Computed values

r2SCAN run on ScAsTe (space group P4/nmm), Ge substituting for As, 1 in 8 finished: lattice constant a = 3.904 Å, lattice constant c = 8.780 Å, mean distance from the doped site to its 8 nearest neighbours = 2.846 Å, change in volume per atom = -0.256 %
MS1 run on Al1 Mo1 N2 Ta2 (space group P4/nmm), neutral molybdenum-on-tantalum antisite defect (site 1 of 2), 48-atom cell finished: density of states within about 0.4 eV of the Fermi level = 0.311 states/eV per atom
r2SCAN run on Ca2 Ir1 Si1 (space group R3m), neutral calcium vacancy (site 2 of 2), 28-atom cell, from the pure elements finished: defect formation energy = 2.51 eV
r2SCAN run on Bi1 O2 Y2 (space group I4/mmm), indium dopant on a bismuth site, 1 in 5 finished: substitution energy = 1.18 eV
MS1 run on Au1 Bi2 In6 (space group P2/m), (100) facet, 13.4 Å film (remark: doubtful: it includes the strain energy of another functional's geometry) finished: surface energy = 0.48 J/m2
HSE06 run on AgTl2VCl6, (10-10) film, about 12 Å thick (on the ordered crystal's own axes), with Br for the outermost Cl (remark: doubtful) finished: calculated band gap = 2.38 eV
r2SCAN+D3(BJ) run on 2H-TaSe2 (space group P63/mmc), Pt substituting for Ta, 1 in 8 finished: lattice constant a = 3.428 Å, lattice constant c = 12.96 Å, mean distance from the doped site to its 6 nearest neighbours = 2.620 Å, change in volume per atom = -1.153 %
PBEsol run on Bi1 Ca1 (space group P63/mmc), (10-10) facet, 12.6 Å film (remark: doubtful) finished: work function = 2.85 eV
TASK run on Ag1 As2 Sc1, (101)-cut slab, about 11 Å thick (on the ordered crystal's own axes) finished: density of states within about 0.2 eV of the Fermi level = 0.352 states/eV per atom
PBEsol run on Ge1 Mg2 (space group P-62m), (10-10) facet, 18.5 Å film finished: density of states within about 0.2 eV of the Fermi level = 0.247 states/eV per atom
PBEsol run on C2 O1 Ti6 (space group P42/mnm) finished: density of states within about 0.4 eV of the Fermi level = 0.573 states/eV per atom, shear modulus (Hill average) = 120.1 GPa, Young's modulus (Hill average) = 299.9 GPa, elastic constant C11 = 315.5 GPa, elastic constant C12 = 164.5 GPa, elastic constant C13 = 105.1 GPa
PBEsol run on ZrMoGe (space group Pnma), (010) surface, 7.1 Å film finished: density of states within about 0.2 eV of the Fermi level = 0.611 states/eV per atom